DFT results

crystal & functional & interfacial energy per unit area (γ$_{int}$) [J/m²] \\
\hline
InAlAs$_2$ (001) with a ScGa$_2$ overlayer & r2SCAN & 0.33 \\